Computed values

According to r2SCAN, against HSE06's band edges, N<sub>O</sub> in VNa<sub>2</sub>KO<sub>4</sub> (I-42m) has a donor energy level below the bottom of the conduction band of 4.26 eV, a depth of the defect's deepest level from the nearer band edge of 2.68 eV, an acceptor ionisation energy (E<sub>A</sub> − E<sub>V</sub>) of 2.87 eV and a classical capture barrier height in the configuration coordinate diagram of 0.81 eV.

At the r2SCAN, against HSE06's band edges level, Cu<sub>i</sub> in tetragonal lutetium digermanate shows a donor energy level below the bottom of the conduction band of 1.40 eV, a depth of the defect's deepest level from the nearer band edge of 2.27 eV and an acceptor ionisation energy (E<sub>A</sub> − E<sub>V</sub>) of 4.24 eV.

At the r2SCAN, against HSE06's band edges level, Na<sub>Li</sub> in AlLiSi<sub>2</sub>As<sub>4</sub> (Pc) shows a donor energy level below the bottom of the conduction band of 1.71 eV and a depth of the defect's deepest level from the nearer band edge of 0.03 eV.

According to r2SCAN+rVV10, against HSE06's band edges, H<sub>i</sub> in AgBaTeF (R-3m) has a donor energy level below the bottom of the conduction band of 1.97 eV.